Computed values

[r2SCAN+rVV10] one He atom on free-standing graphene with a divacancy: change in zero-point energy on going from the free gas to the transition state for passing through = 0.118 eV
[r2SCAN+rVV10] single HF molecule on a suspended graphene membrane with a nanopore left by one missing six-membered ring and 6 oxygen atoms replacing the rim carbons: change in zero-point energy on going from the free gas to the transition state for passing through = 0.068 eV
[r2SCAN+rVV10] one HF molecule on suspended single-layer h-BN with a tetravacancy (one N plus its three neighbors) whose 6 edge atoms are substituted with O: change in zero-point energy on going from the free gas to the transition state for passing through = 0.077 eV